Computed values

At the DFT-PBEsol level, the (100) surface of NiAl$_2$ (C2/m) (12.6 Å slab) shows a γ$_{surf}$ of 1.61 J/m2.
According to DFT-PBE, the (010) surface of KScBr$_4$ (Cmmm) (15.9 Å slab) has a γ$_{surf}$ of 0.03 J/m2.